* Na2W2O7 (space group Cmc21): r²SCAN effective electron mass in the a direction 0.87 m_0, c-axis electron effective mass 3.5 m_0, electron effective mass along b 12 m_0
* Ca₃Co₃(AsO₄)₄ (space group P2₁/c, No. 14): r²SCAN+U formation energy relative to the convex hull 13 meV/atom, mass density 4.05 g/cm3